Computed values

At the r2SCAN+rVV10 level, Cs₃SrMg₂Cl₉ (space group P3̄m1) shows an electron effective mass of 0.41 m_e.
According to r2SCAN, CaPbZn₂F₈ (space group I4̄) has an electron effective mass of 1.70 m_e.
At the r2SCAN+U level, FrCoFeF6 (space group Imma) shows an electron effective mass of 11.00 m_e.
According to r2SCAN, Li₂O₂ (space group C2/m) has an electron effective mass of 1.10 m_e.
At the r2SCAN+rVV10 level, NaRhTe₂ (space group P3̄m1) shows an electron effective mass of 0.27 m_e.
According to r2SCAN, Zn₂MnN₃ (space group Cmc2₁) has an electron effective mass of 2.20 m_e.
At the r2SCAN level, BaScS₂F (space group P4/mmm) shows an electron effective mass of 0.42 m_e.
According to r2SCAN, BaCa₂ZnF₈ (space group P1̄) has an electron effective mass of 0.61 m_e.
At the r2SCAN+rVV10 level, CuTiPSe5 (space group P-1) shows an electron effective mass of 1.50 m_e.
According to r2SCAN+rVV10, Cs2Sc2USe6 (space group C2/m) has an electron effective mass of 15.00 m_e.
At the r2SCAN level, La₂PdN₂ (space group I4/mmm) shows an electron effective mass of 0.38 m_e.
According to r2SCAN, AgCu₂F₅ (space group Cmcm) has an electron effective mass of 4.60 m_e.
According to r2SCAN+rVV10, C₂₆H₃₆MnN₂O₁₄ (space group P1̄) has an electron effective mass of 19.00 m_e.
According to r2SCAN, ZrNiPb half-Heusler has an electron effective mass of 0.58 m_e.
According to r2SCAN, Li3Sc3HfS8 (space group R-3m) has an electron effective mass of 0.73 m_e.
According to r2SCAN+rVV10, Rb2PbCl2F4 (space group I4/mmm) has an electron effective mass of 0.96 m_e.